Computed values

| formula | symmetry | case | theory | result |
|---|---|---|---|---|
| rhombohedral BaBiO3 | R-3 | -1.6% uniaxial strain along [0001] | PET-OMat-S (machine-learned potential) | strain energy per atom 1.592 meV per atom; applied uniaxial stress (σ > 0 for tension) -1.863 GPa |
| Sr₂AlO₄ | I4/mmm, no. 139 | - | SevenNet-0 (machine-learned potential) | frequency of the lowest Γ-point optical mode (negative values denote imaginary frequencies) 108.7 cm^-1 |
| BaGa₂SeSTe₂ | Ama2, no. 40 | - | DFT (r2SCAN) | ε_∞ (isotropic average) 6.037; static refractive index n(0) averaged over directions 2.457 |
| TaWMo₂N₄ | Pmm2, no. 25 | - | DFT (PBEsol) | bulk modulus B_0 377 GPa |
| Sc2CuGa3 | Pmm2 | - | DFT (r2SCAN) | electronic density of states near the Fermi level (within about 0.4 eV) 0.495 states/eV per atom |
| HfPbS₃Te | P3m1, no. 156 | - | rVV10 | C33 37.80 GPa; C44 3.01 GPa; polycrystalline Poisson's ratio ν (Hill average) 0.360 |
| WTiSiC₃ | P3m1, no. 156 | - | DFT (r2SCAN) | average volume per atom 12 Å³/atom |
| Pd₃In | Pm3̄m, no. 221 | -0.8% axial strain in the [110] direction | DFT (r2SCAN) | average volume per atom 16 Å³/atom |